First-principles data

compound	symmetry	case	method	remark	⁶⁷Zn isotropic hyperfine interaction A_iso [MHz]	axial hyperfine parameter b(⁶⁷Zn) (where A∥ = a + 2b) [MHz]
InGaZnO4	P2/m	vacancy of Zn next to interstitial H, Ga and Zn ordered in rows, charge 0, spin 1/2, about C1 symmetry, nucleus: Zn with 4 O at 1.97 to 2.00 Å, 2.0 Å from the atom with the most spin	DD-PBE0 on HSE06 geometries	this charge is never the stable one; the isotropic part lacks core polarization	-16.0	-0.93